Computed values

With r²SCAN+rVV10, we obtain for C₆H₆Br₂Cl₂CuN₄ (P2₁/c, no. 14) a NN N–H separation of 1.02 Å, a NN C–H separation of 1.08 Å, a NN C–N separation of 1.34 Å, a minimum C–C interatomic distance of 1.38 Å, a NN C–Br separation of 1.87 Å and a NN Cu–N separation of 1.97 Å.

Calculations on ScPtAl₄ (Cmcm, no. 63) with r2SCAN yield a NN Pt–Al separation of 2.45 Å, a minimum Al–Al interatomic distance of 2.70 Å and a NN Sc–Al separation of 2.84 Å.

With r2SCAN, we obtain for LaAgIn (P-6m2) a NN Ag–In separation of 2.85 Å and a NN La–In separation of 3.42 Å.

Calculations on YRhAl (Pnma, no. 62) with r2SCAN yield a NN Rh–Al separation of 2.57 Å and a NN Y–Rh separation of 2.86 Å.